Simulation summary

amorphous InGaZnO4 of low density (5.53 g/cm³), Ga atom (bonded to 5 O; 3.36 Å from the defect) at interstitial H (charge -1; as H on metal; nearest metals Zn at 1.6 Å, Zn at 2.0 Å, Zn at 2.6 Å, Ga at 3.1 Å and Ga at 3.2 Å) by DFT (r2SCAN) (remark: not checked against measurements; a learned potential made the glass; usually not the lowest form at this charge; without the cell's charged background, about 0.2 eV higher per unit of positive charge; with the core hole its sign may differ) -> Ga 1s binding energy shift in the initial-state approximation, relative to the Ga mean in the pristine film -0.25 eV, defect-induced initial-state shift in the Ga 1s binding energy of the same atom -0.08 eV